Simulation summary

- rock-salt HfN [Fm-3m]: vdW-DF-C09 density of states within about 0.4 eV of the Fermi energy 0.278 states/eV per atom
- monoclinic HfSSe₃Zr [No. 8], 2D form, 1-layer slab: mBEEF computed E_gap 1.05 eV
- LiAlMo2O8 [P-1], V substituting for Mo (site 1 of 2), 1 in 8: hybrid DFT (HSE06) computed largest eigenvalue gap in the neighborhood of the Fermi level 2.779 eV, computed HOMO-LUMO energy gap ΔEHL 2.294 eV, net μ_spin per cell 1 μ_B, maximum spin magnetic moment on a single atom 0.771 μ_B
- tetragonal NSZr₄ [No. 109]: r²SCAN+SOC density of states within about 0.4 eV of the Fermi energy 0.491 states/eV per atom
- tetragonal Ge₄Si [No. 141], (101)-oriented surface, H-capped slab of thickness 11.8 Å: r²SCAN+rVV10+SOC computed E_gap 1.05 eV [experiment: bulk Ge0.8Si0.2 (alloy, Fd-3m): band gap = 0.86 eV (single crystal)]
- tetragonal GaIr₂Mg₂ [No. 127], neutral vacancy on the magnesium sublattice, supercell size: 40 atoms, reference: pure elements: hybrid DFT (HSE06) (remark: doubtful: it includes the strain energy of another functional's geometry) energy of formation 2.55 eV
- monoclinic AlGa₅N₃Sb₃ [No. 8], (010)-oriented surface, film thickness 5.6 Å: hybrid DFT (HSE06) computed min. direct gap 1.510 eV
- MgLa2GeO6 [R-3], Fe substituting for Mg, 1 in 4: r²SCAN+rVV10 net μ_spin per cell 4 μ_B, maximum spin magnetic moment on a single atom 3.503 μ_B
- Ni2H [P-3m1], (10-10) surface, 10.9 Å film: DFT (r2SCAN) density of states within about 0.2 eV of the Fermi energy 0.798 states/eV per atom, spin polarization P close to the Fermi level -57.96 %, maximum spin magnetic moment on a single atom 0.730 μ_B
- tetragonal CuGa₄Pt [No. 123]: DFT (r2SCAN) a-axis lattice constant 4.127 Å, length of lattice vector c 5.853 Å, theoretical density 8.954 g/cm³, mean nearest-neighbor separation 2.505 Å, minimum interatomic distance 2.492 Å
- monoclinic CuMgPd₂ [No. 12], zinc-on-copper substitution, substitution level 1/8: DFT-PBEsol substitution energy -0.84 eV
- cubic Cu₄MgSc [No. 216]: DFT-PBEsol density of states within about 0.4 eV of the Fermi energy 0.509 states/eV per atom
- orthorhombic Bi₃Mg₈Pt₂ [No. 65]: DFT-PBEsol incompressibility 48 GPa
- A15 Mo3Pt [Pm-3n]: DFT (r2SCAN) a-axis lattice constant 4.990 Å [experiment: a = 4.989 Å (A15)]
- rhombohedral NiSbSn [No. 166]: PBEsol+DMFT largest lasting magnetic moment of any d shell in the paramagnetic regime 0.052 μ_B, largest unscreened (instantaneous) d-shell local moment 0.958 μ_B
- monoclinic Cd₃Hg₂Te₆Zn [No. 6]: HSE12s computed largest eigenvalue gap in the neighborhood of the Fermi level 0.995 eV, computed HOMO-LUMO energy gap ΔEHL 0.995 eV
- hexagonal Cu₂Nb [No. 191], (10-11)-oriented surface, film thickness 10.5 Å: HISS (remark: doubtful: it includes the strain energy of another functional's geometry) surface energy σ 2.17 J/m2
- monoclinic As₃B₂In₂Sb [No. 8], (010)-oriented surface, film thickness 7.4 Å: MACE-MPA-0 (machine-learned potential) surface energy σ 0.28 J/m2
- rhombohedral Ge₄S₂Se₃Sn [No. 160], (11-20)-oriented surface, film thickness 3.9 Å: DFT (LDA) electron affinity (EA) 4.13 eV
- hexagonal MoNi₅ [No. 189], (10-10)-oriented surface, film thickness 15.1 Å: mBEEF work function φ 4.76 eV
- Ti2Si2MoC5 [R3m], neutral Ti-on-Si antisite (site 2 of 2), 40-atom cell: DFT (LDA) density of states within about 0.4 eV of the Fermi energy 0.335 states/eV per atom
- MgCdAgInS4 [Cm]: rVV10 (remark: doubtful: it includes the strain energy of another functional's geometry) formation energy -0.82 eV atom⁻¹
- Zr2PdH2, (100) film, about 8 Å thick, with F for the outermost H: DFT-PBEsol thickness between the outermost atoms 7.205 Å, shortest interatomic distance between a substituted site and the remainder of the film 2.267 Å
- rhombohedral Al₃Cu₂Ni₂ [No. 160], (11-20)-oriented surface, film thickness 4.0 Å: hybrid DFT (HSE06) (remark: doubtful: it includes the strain energy of another functional's geometry) surface energy σ 1.45 J/m2
- tetragonal O₄TiZn₂ [No. 95]: r²SCAN+D3(BJ)-ATM formation energy -2.38 eV atom⁻¹ [experiment: formation enthalpy = -1649.8 kJ/mol, or -2.4427 eV/atom (tetragonal, 298 K)]
- trigonal Hg₂MgTe₄Zn [No. 156], silver-on-zinc substitution, substitution level 1/4: DFT (LDA) (remark: doubtful: it includes the strain energy of another functional's geometry) substitution energy 0.89 eV
- hexagonal Al₅Co₂ [No. 194], molybdenum-on-aluminum substitution (next to 6 Al and 6 Co), substitution level 1/20: SevenNet-0 (machine-learned potential) substitution energy 0.92 eV
- TaPd [P4/nmm]: EAM (force field) (remark: doubtful: it relaxed to a cell whose proportions differ from the given one's by over 8%) mean atomic volume 17.1 Å3/atom
- monoclinic Al₃GaIn₄P₈ [No. 8], neutral vacancy on the indium sublattice (site 3 of 3), 32 atoms per supercell: DFT (r2SCAN) (remark: doubtful) net μ_spin per cell 1 μ_B
- tetragonal Ba₃O₈Pb₅ [No. 107]: PBEsol+D3 (remark: doubtful: it includes the strain energy of another functional's geometry) formation energy -1.74 eV atom⁻¹
- orthorhombic Co₂Y₂Zn [No. 71], (100)-oriented surface, film thickness 6.1 Å: hybrid DFT (HSE06) density of states within about 0.2 eV of the Fermi energy 0.600 states/eV per atom
- tetragonal Ba₂Ga₇In [No. 115], neutral vacancy on the gallium sublattice (site 4 of 5), supercell size: 30 atoms, reference: pure elements: DFT (r2SCAN) (remark: doubtful) energy of formation 1.53 eV